HSE06 on r2SCAN geometries predicts that a Ga atom (with a share of the trapped electrons; neighbours O at 1.86, 1.91 and 2.00 Å; nearest metal In at 2.85 Å; 3.43 Å from the defect) at an O vacancy holding one H (charge -1; as H on metal; the missing O was bonded to 2 In and 2 Ga; nearest metals Ga at 1.8 Å, In at 2.3 Å, In at 2.6 Å, Ga at 3.4 Å and Ga at 3.5 Å) in amorphous In-Ga-O with In:Ga = 3:1 (remark: such values missed their lab check; a learned potential made the glass; the structure isn't a minimum in HSE06; it may ionize in a larger cell; metals trap two of the electrons, and in HSE06 such forms are almost never as stable as charge +1; includes a lasting rearrangement of the glass; the sign means little, as η is near 1) has a quadrupole coupling C_Q of ⁷¹Ga of 16.4 MHz and a field-gradient asymmetry η of 0.95.
DFT-r2SCAN predicts that V migration by the vacancy mechanism in MoSi2 (I4/mmm) (on Mo's site, paired with a vacancy of Mo) (remark: not checked against measurements; an upper bound; activation energies built on it missed their lab check) has a migration barrier (within the (001) plane) of 6.32 eV, a upper bound on the migration barrier (in all three dimensions) of 8.41 eV and a top of the highest hop in which the guest moves (above the lowest guest-vacancy pair) of 5.62 eV.
DFT-HSE06 gives a Ge atom (bonded to 1 Si at 2.36 Å and 2 Ge at 2.46 to 2.47 Å; 0.0 Å from the defect's centre; 0.5 Å into the Si0.25Ge0.75 from the interface) at a Ge dangling bond (backed by two Ge and one Si) (charge 0; spin moment 1 μB; 0.5 Å into the Si0.25Ge0.75 from the interface) in a stack of SiO2 on unstrained Si0.25Ge0.75(001) (remark: one small model of the interface; the alloy is an ordered stand-in) an intrinsic-atomic-orbital (IAO) charge of Ge (ground state) of -0.06 e.
DFT-PBEsol gives the band of the wag of SiH2 bonded to Cl and O (one mode per cell) at the reacting site after the step O-SiMe3* + SiH2Cl2 → O-SiH2Cl* + SiMe3Cl (earlier: SiMe3(NMe2) binds at O-H and loses NMe2 as HNMe2) on SiO2(101) (α-cristobalite, 4.9 single silanols/nm²) (A_cell = 1.6 nm²) (remark: such values missed their lab check in r2SCAN+rVV10; the product may have lower forms) a harmonic wavenumber of 850 cm-1.